Q: What does HISS give for an O vacancy with added 2 F near the interface of amorphous Al2O3 on SnO(001) (2.7 Å from interface 1 on the SnO side) (remark: one site in one model; shallow levels aren't counted; its depth differs with its charge)?
A: The stable charge across the gap of SnO is 0.00 e.